At the r2SCAN with HSE06 band edges level, rhodium substituting for calcium (RhCa) in CaF2 [Fm-3m, cubic] (remark: less sure for a partly filled d or f shell; the host's gap may be too narrow) shows an ε(2+/+) − E_v of 2.06 eV, an E_c − ε(2+/+) of 7.38 eV, an ε(+/0) − E_v of 3.32 eV, a donor ionization energy (+/0) of 6.12 eV, an acceptor ionization energy (0/-) of 6.37 eV and an E_c − ε(0/-) of 3.07 eV.
According to HISS, Co on La's site in hexagonal La2O3 [P-3m1] (net spin 4 μB at charge 0 and 3 μB at charge -1) (remark: this method missed its lab check) has an acceptor ionization energy (0/-) of 2.32 eV and an E_c − ε(0/-) of 3.57 eV.
At the HSE06 level, the vacancy-aluminum pair (VO–AlGe) in tetragonal GeO2 (most favourable atomic arrangement for each defect charge) (remark: its two charges lie on unlike sites or axes; not checked against measurements) shows an ε(+/-) − E_v of 2.96 eV, a pressure dependence of the (+1/-1) level above E_V, d(E_T − E_V)/dP of 2 meV/GPa and a pressure coefficient of E_C − ε(+1/-1) of 51 meV/GPa.
According to r2SCAN, fluorine substituting for oxygen (FO) in HfSiO4 [I41/amd, tetragonal] (total magnetic moment 1 μB for q = 0 and 0 μB for q = -1) (remark: one charge is never the lowest (negative U); this method missed its lab check) has an acceptor ionization energy (0/-) of 3.99 eV and an E_c − ε(0/-) of 2.01 eV.